Computed values

| Formula | Space group | Method | Remark | Mixing enthalpy (reference states: Au and In, both in space group Im-3m) [meV/atom] |
|---|---|---|---|---|
| In3Au | Fm-3m | r2SCAN | doubtful: the cell and its end members may not have kept one structure | -14.19 |
| InAu | Pm-3m | rSCAN | doubtful: it includes the strain energy of another functional's geometry | -144.2 |